First-principles data

We ran PBEsol+DMFT on As incorporated on the Sn sublattice (AsSn) in SnRh6Sb [Fm-3m, cubic] (1 in 4) and found that its highest long-lived on-site d-electron moment in the paramagnetic (PM) phase is 0.092 μ_B and its largest equal-time local magnetic moment of any d shell is 1.239 μ_B.
We ran PBEsol+DMFT on Mn substituting for W in D019 WIr3 [P63/mmc] (16.7% Mn) and found that its highest long-lived on-site d-electron moment in the paramagnetic (PM) phase is 3.658 μ_B and its largest equal-time local magnetic moment of any d shell is 3.805 μ_B.